DFT results

Q: What does RPBE on r2SCAN geometries give for vacancy-assisted Ni migration in NbAl₃ (I4/mmm) (on Al's site, paired with a vacancy of Al) (remark: not checked against measurements; activation energies built on it missed their lab check)?
A: The E_m in the (001) plane is 1.68 eV, the upper bound on the barrier to 3D long-range migration, E_m is 1.73 eV and the highest transition-state energy among the impurity hops, referenced to the ground-state impurity–vacancy complex is 1.68 eV.

Q: What does PBEsol on r2SCAN geometries give for Rh migration by the vacancy mechanism in RuTi (Pm-3m) (on Ru's site, paired with a vacancy of Ru) (remark: not checked against measurements; an upper bound; activation energies built on it missed their lab check)?
A: The 3D migration barrier is 4.19 eV and the highest transition-state energy among the impurity hops, referenced to the ground-state impurity–vacancy complex is 4.02 eV.

Task: estimate the HSE06 result for migration of the B interstitial in sphalerite (ZnS) (path: the lowest for long-range travel, charge -1) (remark: not checked against measurements).
Answer: E_mig 0.69 eV

Task: estimate the PBEsol on r2SCAN geometries result for vacancy-assisted Be migration in TiB₂ (P6/mmm) (on Ti's site, paired with a vacancy of Ti) (remark: not checked against measurements; activation energies built on it missed their lab check).
Answer: E_m in the (001) plane 4.89 eV, upper bound on the barrier to 3D long-range migration, E_m 8.75 eV and highest transition-state energy among the impurity hops, referenced to the ground-state impurity–vacancy complex 4.89 eV

Q: What does r2SCAN give for migration of the Ga interstitial in Ta₅N₆ (P6₃/mcm) (remark: not checked against measurements; the ideal crystal is unstable in this method; may be a little too low, as the path may rely on the cell's periodic images)?
A: The E_m in the (001) plane is 3.64 eV, the upper bound on the barrier to 3D long-range migration, E_m is 6.02 eV and the dissolution energy of Ga at the rate-limiting saddle point (reference: bulk gallium) is 6.86 eV.

Task: estimate the optB86b-vdW on r2SCAN geometries result for migration of the Ag interstitial in Mo₂C (Pbcn) (axes a < c < b) (remark: not checked against measurements).
Answer: energy barrier for migration parallel to [001] 0.71 eV, 3D migration barrier 1.99 eV and dissolution energy of Ag at the rate-limiting saddle point (reference: bulk silver) 7.41 eV

Q: What does optB86b-vdW on r2SCAN geometries give for vacancy-assisted Ca migration in Nb₂N (P3̄1m) (on Nb's site, paired with a vacancy of Nb) (remark: not checked against measurements; activation energies built on it missed their lab check)?
A: The E_m in the (001) plane is 3.46 eV, the upper bound on the barrier to 3D long-range migration, E_m is 3.72 eV and the highest transition-state energy among the impurity hops, referenced to the ground-state impurity–vacancy complex is 1.79 eV.

Q: What does r2SCAN give for vacancy-assisted Ca migration in Ni₂Al₃ (P3̄m1) (on Ni's site, paired with a vacancy of Ni) (remark: not checked against measurements; an upper bound; activation energies built on it missed their lab check)?
A: The E_m in the (001) plane is 3.62 eV, the upper bound on the barrier to 3D long-range migration, E_m is 3.91 eV and the highest transition-state energy among the impurity hops, referenced to the ground-state impurity–vacancy complex is 3.20 eV.

Q: What does optB86b-vdW on r2SCAN geometries give for vacancy-assisted Mn migration in IrO₂ (P4₂/mnm) (on Ir's site, paired with a vacancy of Ir) (remark: not checked against measurements; a saddle isn't fully relaxed; a lower path may be missing; activation energies built on it missed their lab check)?
A: The 3D migration barrier is 4.18 eV and the highest transition-state energy among the impurity hops, referenced to the ground-state impurity–vacancy complex is 2.88 eV.

Task: estimate the PBEsol result for diffusion of the pair of substitutional Ti and a vacancy on Al sites along the (112)[1-10] symmetric tilt grain boundary in θ-CuAl2 (remark: not checked against measurements; the defect's lowest form includes an antisite, and might come apart; a path might leave an antisite behind; a lower path may exist).
Answer: barrier height for diffusive migration along [11̄0] 1.97 eV, barrier height for diffusive migration along [111̄] 1.97 eV, lowest-direction migration energy relative to bulk 0.58 eV and migration barrier in the easiest direction minus the bulk's, plus the segregation energy -0.04 eV

Task: estimate the r2SCAN result for vacancy-mediated Ir self-diffusion in IrSi (Pnma) (self-diffusion, axes b < a < c) (remark: not checked against measurements; an upper bound; activation energies built on it missed their lab check).
Answer: 3D migration barrier 2.95 eV

Task: estimate the RPBE result for diffusion of the interstitial O along the coincidence interface of RuAl(110) with Ti-terminated TiN(111) (matched at 13:21 surface cells, rotated by 11.3°, TiN strained by 1.7% and -1.2%) (remark: the same calculation in r2SCAN missed its lab check; an idealized interface).
Answer: barrier height for diffusive migration along [001] 1.48 eV, barrier height for diffusive migration along [11̄0] 1.62 eV, lowest-direction migration energy relative to bulk 0.23 eV and migration barrier in the easiest direction minus the bulk's, plus the segregation energy -2.05 eV